With DFT-LDA, we obtain for Y4PS3 (No. 221) (remark: doubtful) an energy of mixing from YS and YP in the Fm-3m structure of -40.86 meV/atom.